Simulation summary

Q: What does r2SCAN give for Hf₃In₅ [Cmmm]?
A: The density ρ is 10.62 g/cc, the nearest-neighbor distance averaged over all atoms is 3.048 Å, the lattice parameter a is 8.788 Å, the lattice parameter b is 9.203 Å, the lattice constant c is 4.292 Å and the average distance from Hf to its 12 nearest neighbors is 3.129 Å.

Q: What does PET-OMat-S (machine-learned potential) give for Hf₂Zr₂Pt₃Au [I4mm]?
A: The v_t (polycrystal) is 1.851 km/s and the elastic-constant Debye temperature T_D is 230.3 K.

Task: estimate the vdW-DF-cx result for La₈As₃PSe₄ [R3̄m].
Answer: mean density of states in a window of roughly ±0.4 eV centred on E_F 0.433 states/eV per atom

Q: What does LDA give for the Mg₂CdN₂(110) surface [I4/mmm] (film thickness 8.8 Å)?
A: The IP is 4.48 eV.

Task: estimate the r2SCAN result for HfTiVTa₂C₅ [Pm].
Answer: mean atomic volume 10.8 Å^3/atom

Task: estimate the PBEsol result for a neutral Ni vacancy (4-fold site) in Ca2NbNi3As4 [P-4m2] (30-atom cell, from the pure elements).
Answer: formation enthalpy 1.22 eV

Q: What does vdW-DF-cx give for YPdZn [P31m]?
A: The mean density of states in a window of roughly ±0.4 eV centred on E_F is 0.651 states/eV per atom.

Task: estimate the r2SCAN result for a neutral gallium-on-antimony antisite defect (Ga_Sb) in GaBAsSb [Pmm2] (32-atom cell, chemical potentials of the pure elements).
Answer: formation enthalpy -0.16 eV

Q: What does BEEF-vdW give for the ordered Cd₀.₆Zn₀.₄Se₀.₄Te₀.₆(112̄0) surface [R3m] (film thickness 8.7 Å)?
A: The EA is 4.23 eV.

Q: What does HSE03 give for a neutral Sc-on-Co antisite in Sc4RuCo [I422] (24-atom cell)?
A: The mean density of states in a window of roughly ±0.4 eV centred on E_F is 0.848 states/eV per atom.

Q: What does HSE06 give for the (100) surface of Ca2Pd2Cu [Immm] (4.2 Å film) (remark: doubtful)?
A: The mean density of states in a window of roughly ±0.2 eV centred on E_F is 0.471 states/eV per atom.

Q: What does PBEsol give for substitutional manganese on the copper site (Mn_Cu) in stannite-type copper cadmium tin selenide (doped with 6.25% manganese) (remark: doubtful: the moment doesn't fit the electron count, so bands are partly filled on this k-mesh)?
A: The net spin magnetisation per cell is 4.75 μ_B and the largest local magnetic moment (spin contribution) is 4.050 μ_B.

Q: What does HSE06 give for a (110) film of TiTaMoIr (t ≈ 9 Å, outermost Ir atoms replaced with Ni)?
A: The mean density of states in a window of roughly ±0.2 eV centred on E_F is 0.547 states/eV per atom.

Task: estimate the TM result for the YGaN₂(112̄0) surface [P3m1] (film thickness 7.0 Å).
Answer: EA 2.31 eV

Task: estimate the PBEsol result for a neutral Rh vacancy in CaRhGe2 [C2/m] (32-atom cell).
Answer: mean density of states in a window of roughly ±0.4 eV centred on E_F 0.477 states/eV per atom

Q: What does r2SCAN give for BaSrNi2Zn2Ge4 [C222]?
A: The compression modulus is 69 GPa.

Task: estimate the r2SCAN result for the (010) surface of LaYPd2In4 [Amm2] (11.4 Å film) (remark: doubtful).
Answer: mean density of states in a window of roughly ±0.2 eV centred on E_F 0.504 states/eV per atom

Q: What does HSE06 give for substitutional copper on the cadmium site (Cu_Cd) (site 1 of 3) in Mg₂Cd₃ZnS₆ [P3m1] (substitution level 1/12)?
A: The calculated largest gap near E_F is 2.114 eV, the calculated HOMO-LUMO energy gap ΔE_HL is 0.000 eV and the largest local magnetic moment (spin contribution) is 0.365 μ_B.

Q: What does HSEsol give for substitutional platinum on the nickel site (Pt_Ni) (13-fold site) in Ni₆Ge₂Si [P6̄2m] (substitution level 1/18)?
A: The mean density of states in a window of roughly ±0.4 eV centred on E_F is 0.209 states/eV per atom.

Task: estimate the r2SCAN result for the LaPd₂GeSb(110) surface [P4/nmm] (film thickness 8.9 Å).
Answer: surface formation energy 1.07 J m⁻²

Task: estimate the r2SCAN+SOC result for Ti₃TaC₂ [P6₃/mmc].
Answer: mean density of states in a window of roughly ±0.4 eV centred on E_F 0.581 states/eV per atom

Q: What does PET-MAD-S 1.6 (machine-learned potential) give for BaZn2AlGa4 [Immm]?
A: The compression modulus is 55 GPa.

Q: What does vdW-DF3-opt1 give for ZnCdHgS₃ [Cc] (remark: doubtful: it includes the strain energy of another functional's geometry)?
A: The E_mix (ref. Cd₂HgS₃ and Zn₂HgS₃, both Cmc21) is 0.829 meV/atom.

Task: estimate the MS-PBEl result for the (100) surface of Ba2O [P4/nmm] (7.6 Å film).
Answer: WF 1.95 eV

Q: What does Stillinger-Weber (force field) give for the (10-10) surface of Zn6Se5Te [P31m] (18.1 Å film)?
A: The surface formation energy is 0.91 J m⁻².

Task: estimate the PBEsol result for the (100) surface of NbFeGe [Pnma] (12.5 Å film).
Answer: surface formation energy 2.83 J m⁻²

Q: What does HSE06 give for BeGeSb₂ [I4̄2d]?
A: The calculated band-gap energy is 0.54 eV.

Task: estimate the PBEsol result for the Ti₂ZnO(110) surface [Cmcm] (film thickness 8.7 Å).
Answer: surface formation energy 1.96 J m⁻²

Q: What does AM05 give for the Ni₂Se₃(101̄1) surface [R3̄c] (film thickness 5.0 Å)?
A: The mean density of states in a window of roughly ±0.2 eV centred on E_F is 0.787 states/eV per atom.

Q: What does SevenNet-0 (machine-learned potential) give for Ti₃AlO [Cmcm]?
A: The E_form is -1.22 eV per atom.

Task: estimate the r2SCAN+rVV10 result for substitutional manganese on the titanium site (Mn_Ti) (site 3 of 3) in Ti₄VO₈ [C2/m] (substitution level 1/8) (remark: doubtful: the run may have ended in a false, metastable or unconverged electronic or spin state).
Answer: mean density of states in a window of roughly ±0.4 eV centred on E_F 0.343 states/eV per atom, electron spin polarization in an energy window around E_F 9.52 %, net spin magnetisation per cell 4.762 μ_B and largest local magnetic moment (spin contribution) 2.053 μ_B

Task: estimate the PET-OMat-S (machine-learned potential) result for PdAuAg4 [C2/m].
Answer: mean atomic volume 17.3 Å^3/atom